Calculated properties

## tetragonal AgGaMg2Se4 (space group #121)
r2SCAN meta-GGA results
bulk modulus: 53 GPa

## tetragonal Ca2KRbSb2 (space group #99)
DFT (PBEsol) results
bulk modulus: 20 GPa